DFT results

Sr2TiTaO6 (001) surface (space group I4/m)
functional: r²SCAN+D3
surface formation energy: 1.57 J/m2